Calculated properties

According to r2SCAN shifted to the HSE06 gap, InNb(PO₄)₂ in C2/m has a long-wavelength index of refraction of 1.89, a clamped-ion dielectric permittivity ε(∞) of 3.58, an optical constant n at 589 nm of 1.97, a static electronic birefringence of 0.058, a Δn(589 nm) of 0.086 and an Abbe number (νd) of 13.